{"compound": "ordered Rb0.5Na0.5Li3SiO4", "space_group": "C2/m", "system": "(1 0 0) surface, terminated by Rb over 2 O", "method": "r2SCAN meta-GGA", "tensile surface stress averaged over directions [N/m]": -0.2}
{"compound": "Sn2Au3Sb2", "space_group": "C2/m", "system": "(2 0 -1) surface, terminated by a half-occupied layer of Au over AuSb", "method": "r2SCAN+rVV10", "tensile surface stress averaged over directions [N/m]": 0.1}
{"compound": "GaZnCo2", "space_group": "I4/mmm", "system": "(1 0 1) surface, terminated by a half-occupied layer of Zn over Co", "method": "r2SCAN meta-GGA", "tensile surface stress averaged over directions [N/m]": 0.5}
{"compound": "FeRh4Si2", "space_group": "R-3m", "system": "(0001) surface, ending in Rh over Si", "method": "r2SCAN meta-GGA", "tensile surface stress averaged over directions [N/m]": 0.5}